Simulation summary

We ran GGA-PBEsol on a neutral Fe vacancy (next to 4 Co and 10 Fe) in Fe9Co2Pt (P4/mmm) (24-atom cell, from the pure elements) and found that its E_form is 2.42 eV.
When the (101) surface plane of NbRh (#123) (slab thickness = 9.1 Å) is calculated with r2SCAN+D3(BJ), the electronic density of states near the Fermi level (within about 0.2 eV) is 0.874 states/eV per atom.
When an iodine-for-tellurium substitution in ordered In0.5Ga0.5S0.5Te0.5 (#187) (site fraction 1/8) is calculated with DFT-LDA (remark: doubtful: it includes the strain energy of another functional's geometry), the ΔE_sub is -0.15 eV.
We ran HSE12s on Mg3Zr2 (#166) and found that its electronic density of states near the Fermi level (within about 0.2 eV) is 0.475 states/eV per atom.
When neutral thorium on the indium site in InPd2Th2 (#127) (30 atoms per supercell) is calculated with HSE12, the electronic density of states near the Fermi level (within about 0.4 eV) is 0.572 states/eV per atom.
When the (110) surface plane of CN3Nb2Ti2 (#99) (slab thickness = 10.8 Å) is calculated with GGA-PBEsol, the electron work function is 3.29 eV.
When BeCdSe2 (#33) is calculated with HISS, the computed min. direct gap is 3.258 eV.
When an antimony-for-selenium substitution in ordered MgSe0.5Te0.5 (#123) (6.25% Sb doping) is calculated with GGA-PBEsol, the computed gap between the highest occupied and lowest unoccupied levels is 0.000 eV.
We ran HSE on the (11-20) surface of Fe2Co3Pd3 (P3m1) (5.3 Å film) (remark: doubtful: it includes the strain energy of another functional's geometry) and found that its surface formation energy is 1.86 J m-2.
We ran GGA-PBEsol on the (001) surface plane of CaLaSe2 (#141) (slab thickness = 14.8 Å) and found that its electron work function is 2.44 eV.
When a (100)-oriented slab of GeSbTa (with a thickness of about 7 Å, orientation given in the ordered crystal's own axes) is calculated with HSE, the computed E_gap is 0.00 eV.
We ran HSE on a neutral vacant carbon site (site 4 of 4) in ordered Sn0.125Si0.875C (#5) (48 atoms per supercell) and found that its computed widest band gap in the vicinity of the Fermi level is 1.359 eV and its computed gap between the highest occupied and lowest unoccupied levels is 0.719 eV.
We ran HSE on the (100) surface plane of AgO4VZn (#82) (slab thickness = 10.1 Å) and found that its computed E_gap is 3.85 eV.
When Pd substituting for Cu in V3Cu2 (I4/mmm) (1 in 10) is calculated with r²SCAN, the unit cell dimension a is 3.018 Å, the lattice parameter c is 13.92 Å, the average distance from the dopant site to its 14 nearest neighbors is 2.735 Å and the ΔV/V (per-atom volumes) is 1.064 %.
We ran GGA-PBEsol on the (010) surface plane of O5TiW (#8) (slab thickness = 9.4 Å) and found that its valence band maximum below the vacuum level is 6.50 eV.
We ran HSE on CaPdSn (P31m) and found that its electronic density of states near the Fermi level (within about 0.4 eV) is 0.366 states/eV per atom.